| Crystal | Symmetry | Case | Theory | Result |
|---|---|---|---|---|
| C10H4O2Se4 | P-1 | - | HSE06+D3 | calculated minimum direct energy gap 1.606 eV; directional harmonic mean hole mass ⟨1/m_h*⟩⁻¹ 2.700 m_e |
| Ga4TeS3 | Pm | +3.38% shear strain between [100] and [010] | LC-ωPBE | calculated minimum direct energy gap 6.667 eV |